DFT-PBEsol run on GdNiBi (F-43m), neutral Ni interstitial, 24-atom cell finished: largest displacement of a host atom = 0.049 Å
DFT (r2SCAN) run on intermetallic CrAl (#62) finished: largest local spin magnetic moment μ_spin = 0.000 μ_B
DFT (r2SCAN) run on iron cobalt boride (FeCoB) (#46) finished: mass density = 7.851 g cm⁻³, average nearest-neighbor distance ⟨d_NN⟩ = 2.127 Å, unit-cell edge length a = 4.169 Å, b lattice parameter = 5.049 Å, cell parameter along the c axis = 5.047 Å, mean Fe–neighbor distance (15 nearest neighbors) = 2.477 Å
DFT-PBEsol run on hafnium manganese phosphide (Hf6MnP2) (#189) finished: formation enthalpy = -0.7 eV atom⁻¹
DFT (LDA) run on HfFeB4 (Cmmm), (110) surface, 11.1 Å film finished: work function Φ = 5.6 eV
hybrid DFT (HSE06) run on intermetallic KTl (#64), neutral thallium monovacancy (4-fold site), 24-atom supercell finished: computed HOMO-LUMO gap = 0.000 eV
HISS run on yttrium indium gallium nitride (YInGaN3), (100)-cut slab, slab thickness of about 11 Å, indexed in the ordered cell, N atoms nearest the surface replaced with P finished: computed lowest direct bandgap = 1.562 eV
DFT (LDA) run on (110) intermetallic Sc5CoAg4 surface (#123), 9.2 Å thick film (remark: doubtful: it includes the strain energy of another functional's geometry) finished: surface energy γ = 1.5 J m-2
DFT-PBEsol run on (110) intermetallic Pd4Ni5 surface (#139), 11.0 Å thick film finished: surface energy γ = 1.9 J m-2
DFT (LDA) run on (110) intermetallic Zr5Ru surface (#123), 9.2 Å thick film (remark: doubtful: it includes the strain energy of another functional's geometry) finished: surface energy γ = 1.9 J m-2
hybrid DFT (HSE06) run on (010) intermetallic MnFe2Ni3 surface (#38), 6.9 Å thick film finished: computed E_gap = 0.0 eV
DFT (r2SCAN) run on Sc2ZrAl6 (P6/mmm), neutral Zr vacancy, 54-atom cell, from the pure elements finished: formation enthalpy = 2.6 eV
hybrid DFT (HSE06) run on Zn7Se5Te2 (#160), neutral zinc monovacancy (site 7 of 7), relative to the pure elements, supercell of 42 atoms (remark: doubtful: it includes the strain energy of another functional's geometry) finished: formation enthalpy = 4.1 eV
DFT (r2SCAN) run on intermetallic Sc4PdGa3 (#25), niobium dopant on a scandium site (next to 7 Ga), 1 out of 16 finished: DOS within ~0.4 eV of E_F = 0.704 states/eV per atom
hybrid DFT (HSE06) run on CsCl-type PdAl, gallium dopant on a palladium site, 1 out of 16 finished: substitution energy = 2.1 eV
DFT-PBEsol run on BaAu3Bi3 (P63/m), (0001) surface, 9.6 Å film finished: DOS within ~0.2 eV of E_F = 0.412 states/eV per atom